First-principles data

With r2SCAN meta-GGA, we obtain for Ca<sub>2</sub>HoTaO<sub>6</sub> (space group No. 14) a shear modulus μ of 87 GPa and an elastic modulus of 219 GPa. With the study of doping limits (r²SCAN, against HSE06's band edges), we obtain for Ag<sub>2</sub>BeSiSe<sub>4</sub> (space group No. 82) a p-type Fermi-level pinning energy above the valence-band maximum of 0.04 eV, an E<sub>C</sub> − E<sub>F</sub> at the n-type doping limit of 1.15 eV and a max(n-type doping limit below CBM, p-type doping limit above VBM) of 1.15 eV. With r²SCAN+rVV10, we obtain for Mg2CdS3 (space group Fdd2) an E<sub>form</sub> of -1.36 eV per atom. With r²SCAN+rVV10, we obtain for SrSiTeO<sub>6</sub> (space group No. 149) an atomic volume of 12.7 Å³/atom.